FeS2O6 (iron(II) dithionate) (P-1, no. 2) by r2SCAN+U → formation energy -1.44 eV per atom
NbGeAs (P4/nmm, no. 129) by r2SCAN → formation energy -0.51 eV per atom
TaSrN2 (R-3m, no. 166) by PBEsol → formation energy -1.19 eV per atom
ordered Sn0.5Ge0.125Si0.375 (P-43m, no. 215) by r2SCAN → formation energy 0.12 eV per atom
NdCrS3 (P21/c) by r2SCAN → formation energy -1.64 eV per atom
TaHg2BiF6 (C2/m, no. 12) by r2SCAN+rVV10 → formation energy -2.34 eV per atom
NbSe2 (niobium diselenide) (R-3m, no. 166) by r2SCAN+D4 → formation energy -0.96 eV per atom
Mn7Ba3O10 (Cmcm, no. 63) by r2SCAN+U → formation energy -2.27 eV per atom
B2O3 (P212121) by HSE06+D3 → formation energy -2.46 eV per atom [measured: B2O3 (phase not stated): formation enthalpy -302 kcal/mol, or -2.619 eV/atom (298 K, crystalline)]
In3S4 (Fd-3m, no. 227) by r2SCAN+rVV10 → formation energy -0.68 eV per atom
Sn2Ta5Ge (I4/mcm, no. 140) by r2SCAN+rVV10 → formation energy -0.16 eV per atom
MoWY2B8 (Pmc2_1, no. 26) by r2SCAN → formation energy -0.66 eV per atom
TaPt2O6 (P4_2/mnm, no. 136) by r2SCAN → formation energy -1.45 eV per atom
TiPt2CuO7 (P-1, no. 2) by HSE06 → formation energy -1.22 eV per atom
1T'-tantalum ditelluride by optB88-vdW → formation energy -0.34 eV per atom
Zr5Zn4 (I4/mmm) by r2SCAN → formation energy -0.28 eV per atom